{"formula": "bare Ru(0001) surface relative to amorphous SiO2 with 4.1 OH nm⁻²", "case": "initial uptake of tricarbonyl(trimethylenemethane)ruthenium after the inhibitor benzaldehyde (100 Pa; a full layer wherever it stays), under 10 Pa of precursor", "xc": "transition-state theory on r²SCAN+rVV10 (no better than guessing on published processes)", "remark": "this method missed its lab check on sticking probabilities; first steps on ideal surfaces, not a film's selectivity; one patch of a glass that a learned potential made; the reference surface relaxed to a lower form; the slab has a lower form; this approach missed its lab check on selectivity; uptake on Ru(0001) may be too high", "log10 of the uptake rate ratio of Ru(0001) to SiO2 at 150 °C": -9.9}